First-principles data

Within DFT-PBEsol, Hf$_4$PbGe in I422, tetragonal is found to have a bulk modulus B of 128 GPa.

Within DFT-r2SCAN, the Fe-Ru-Ir-Al compound Fe4RuIrAl6 in I4/mmm (remark: doubtful) is found to have a bulk modulus B of 154 GPa.

Within DFT (LDA), ordered GaP$_{0.25}$As$_{0.5}$Sb$_{0.25}$ in P$\bar{4}$2m, tetragonal is found to have a bulk modulus B of 74 GPa.

NiAu$_7$ in Fm$\bar{3}$m, cubic was studied in PET-OMat-S (machine-learned potential), where its bulk modulus B equals 141 GPa.

In experiments on HfGeO4 (I41/a), the bulk modulus is 242 GPa. HfGeO$_4$ in Cmmm, orthorhombic was studied in DFT-PBEsol, where its bulk modulus B equals 226 GPa.

Ba$_2$LuAsO$_6$ in Fm$\bar{3}$m, cubic was studied in DFT-PBEsol, where its bulk modulus B equals 156 GPa.

Y2Ir6B in Fm-3m was studied in DFT-PBEsol, where its bulk modulus B equals 246 GPa.

Within MACE-MPA-0+D3(BJ) (machine-learned potential), In4S4TeSe in Imm2 is found to have a bulk modulus B of 19 GPa.

Within DFT-PBEsol, ordered Cs$_{0.5}$Na$_{0.5}$YSe$_2$ in P$\bar{6}$m2, hexagonal is found to have a bulk modulus B of 40 GPa.

Within DFT-PBEsol, MoW$_2$AlN$_4$ in P3m1, trigonal is found to have a bulk modulus B of 272 GPa.

Within PET-OMat-S (machine-learned potential), Hf4ZrRh in P4/mmm is found to have a bulk modulus B of 108 GPa.

TaMoNb4W6 in I4/mmm was studied in PET-MAD-S 1.6 (machine-learned potential), where its bulk modulus B equals 176 GPa.

LuH$_2$I in R$\bar{3}$m, rhombohedral was studied in MACE-MPA-0+D3(BJ) (machine-learned potential), where its bulk modulus B equals 41 GPa.

Within PET-OMAD-S (machine-learned potential), GaPTe2Se2 in P1 (remark: doubtful: it relaxed to a cell whose proportions differ from the given one's by over 8%) is found to have a bulk modulus B of 20 GPa.

NbWAl in Imma, orthorhombic was studied in PET-OMat-S (machine-learned potential), where its bulk modulus B equals 187 GPa.

CuTi2Sb2P in Cm was studied in PET-OMAD-S (machine-learned potential) (remark: doubtful: it relaxed to a cell whose proportions differ from the given one's by over 8%), where its bulk modulus B equals 100 GPa.

Within DFT-PBEsol, Ba2CuO2F in R-3m is found to have a bulk modulus B of 51 GPa.

SrMoS4 in I41/a was studied in LDA+U, where its bulk modulus B equals 45 GPa.

Within DFT-PBEsol, NiB$_4$ in R$\bar{3}$m, rhombohedral is found to have a bulk modulus B of 262 GPa.

Cs$_2$BaZn$_2$Se$_4$ in C2/m, monoclinic was studied in PET-OMAD-S (machine-learned potential), where its bulk modulus B equals 17 GPa.

ordered Ga$_{0.4}$Al$_{0.6}$P$_{0.6}$As$_{0.4}$ in Imm2, orthorhombic was studied in DFT-PBEsol, where its bulk modulus B equals 80 GPa.

GaAl5P6 in C222 was studied in DFT-r2SCAN, where its bulk modulus B equals 91 GPa.

Within SevenNet-l3i5 (machine-learned potential), PNSe in P32 is found to have a bulk modulus B of 36 GPa.

W3Cu2 in I4/mmm was studied in DFT-PBEsol, where its bulk modulus B equals 251 GPa.